DFT results

According to r2SCAN, TiNbN2 in P4/mmm has an average DOS within approximately ±0.2 eV of the Fermi level of 0.421 states/eV per atom and a Fermi velocity averaged over the Fermi surface of 8.550 10⁵ m/s.
At the r2SCAN level, Ni3PtGe4 in Pm, monoclinic shows an average DOS within approximately ±0.2 eV of the Fermi level of 0.331 states/eV per atom.
According to PBEsol, Nb2TaN3 in P-6m2, hexagonal (under biaxial strain of +1.5% in the (0001) plane) has an average DOS within approximately ±0.2 eV of the Fermi level of 0.103 states/eV per atom, a ΔE vs. the undeformed cell of 11.29 meV/atom and a ⟨σ∥⟩ (tension positive) of 11.19 GPa.
At the PBEsol level, Zn3Ag3Ge2 in Pmm2, orthorhombic shows an average DOS within approximately ±0.2 eV of the Fermi level of 0.329 states/eV per atom.
According to LDA, Au2La in P6/mmm, hexagonal has an average DOS within approximately ±0.2 eV of the Fermi level of 0.786 states/eV per atom and a Fermi velocity averaged over the Fermi surface of 4.511 10⁵ m/s.
At the rVV10 level, ZnPdSr2Si6 in Cm, monoclinic (at a pressure of 10 GPa) shows an average DOS within approximately ±0.2 eV of the Fermi level of 0.221 states/eV per atom.
At the LDA level, dinickel germanide in P63/mmc, hexagonal shows an average DOS within approximately ±0.2 eV of the Fermi level of 0.638 states/eV per atom.
At the WC level, Ti6BSi2 in P-62m, hexagonal shows an average DOS within approximately ±0.2 eV of the Fermi level of 0.660 states/eV per atom.
As measured, PdTe2 (P-3m1) has a melting point of 740 °C, or 1013 K (CdI2 type). At the r2SCAN level, palladium ditelluride in P-3m1, trigonal shows an average DOS within approximately ±0.2 eV of the Fermi level of 0.460 states/eV per atom, a Fermi velocity averaged over the Fermi surface of 6.545 10⁵ m/s and a temperature of fusion (T_fus) of 909.8 K.
At the PBE level, AlBi2CuSe5 in P3m1, trigonal shows an average DOS within approximately ±0.2 eV of the Fermi level of 0.071 states/eV per atom.
At the RPBE level, MnP-type WP in Pnma (+2.25% biaxial strain in the (001) plane) shows an average DOS within approximately ±0.2 eV of the Fermi level of 0.452 states/eV per atom.
According to PBE, VTi3C2N2 in R3m, rhombohedral (under biaxial strain of -4.5% in the (0001) plane) has an average DOS within approximately ±0.2 eV of the Fermi level of 0.387 states/eV per atom.
According to SCAN, ordered Hg3P0.5Sb0.5 in P-6m2, hexagonal has an average DOS within approximately ±0.2 eV of the Fermi level of 0.457 states/eV per atom.
According to LDA, ZrNbS2Te2 in P-6m2, hexagonal has an average DOS within approximately ±0.2 eV of the Fermi level of 0.870 states/eV per atom.
According to r2SCAN, MgLi7 in P-6m2, hexagonal (under biaxial strain of +2.4% in the (0001) plane) has an average DOS within approximately ±0.2 eV of the Fermi level of 0.458 states/eV per atom.
According to LDA, VHf2CN2 in I4mm, tetragonal (remark: not the ground state) has an average DOS within approximately ±0.2 eV of the Fermi level of 0.525 states/eV per atom and a largest atomic spin magnetic moment of 0.003 μ_B.
According to PW91, a sheet of NbMoS3Se (+1% biaxial strain in its plane) has an average DOS within approximately ±0.2 eV of the Fermi level of 0.547 states/eV per atom.
At the r2SCAN level, MoTaS4 in P-6m2, hexagonal (at a pressure of 6 GPa) shows an average DOS within approximately ±0.2 eV of the Fermi level of 0.385 states/eV per atom.
According to LDA, cuprostibite (dicopper antimonide) (under biaxial strain of +0.75% in the (001) plane) has an average DOS within approximately ±0.2 eV of the Fermi level of 0.276 states/eV per atom, a ΔE vs. the undeformed cell of 1.057 meV/atom and a ⟨σ∥⟩ (tension positive) of 1.341 GPa.
According to MS2, InNaO in P4/mmm has an average DOS within approximately ±0.2 eV of the Fermi level of 0.222 states/eV per atom.
According to r2SCAN, Ir2Rh in P-3m1, trigonal has an average DOS within approximately ±0.2 eV of the Fermi level of 0.999 states/eV per atom and a Fermi velocity averaged over the Fermi surface of 6.260 10⁵ m/s.
According to PBE, ordered CoGe0.5Si0.5 in P4/mmm, tetragonal (at the lattice parameters of Ru2GeSi) has an average DOS within approximately ±0.2 eV of the Fermi level of 0.622 states/eV per atom, a Fermi velocity averaged over the Fermi surface of 3.299 10⁵ m/s, a degree of spin polarisation around EF of -41.13 % and a largest atomic spin magnetic moment of 0.735 μ_B.
According to PBEsol, CaF2-type Ga2Au (at the lattice parameters of AuAl2) has an average DOS within approximately ±0.2 eV of the Fermi level of 0.279 states/eV per atom and a Fermi velocity averaged over the Fermi surface of 11.58 10⁵ m/s.
According to PBE, HfTi4CN4 in R3m, rhombohedral has an average DOS within approximately ±0.2 eV of the Fermi level of 0.369 states/eV per atom.